DFT results

Within HSE, orthorhombic Ac$_{3}$AlO$_{6}$ (No. 36) is found to have a magnetic moment of 0.00 μB/atom. monoclinic Sr$_{2}$ScNbO$_{6}$ (No. 14) was studied in r²SCAN, where its computed least direct gap equals 3.56 eV. trigonal Li$_{2}$Cu$_{5}$S$_{5}$ (No. 156) was studied in r²SCAN, where its density equals 4.34 g/cm³, its energy above competing phases equals 33 meV/atom, its cohesive energy equals 3.67 eV/atom and its states at Fermi level equals 0.51 per eV per atom. Within PBEsol+DMFT at 600 K, paramagnetic, orthorhombic Ba$_{2}$La$_{2}$Mn$_{4}$O$_{11}$ (No. 47) (double counting: following, kelvin: 600) is found to have a gap of the paramagnet by DMFT of 0.5 eV, a paramagnet's largest lasting local moment along one axis by DMFT of 3.8 μB and a largest instantaneous local moment along one axis by DMFT of 3.95 μB.